We ran HSE06 on a Si dangling bond backed by two O and one Si near the SiO₂/Si(111) interface (1.4 Å into the amorphous SiO2 from interface 1, total charge +1, reaction: Si-H + H in a bond of the channel → bare Si + H2) (remark: one path at one site in one model; the reactants have a lower arrangement; this method missed its lab check) and found that its initial-state energy relative to the isolated neutral dangling bond, gas-phase H₂ and a hole at the Si valence-band maximum is -0.89 eV.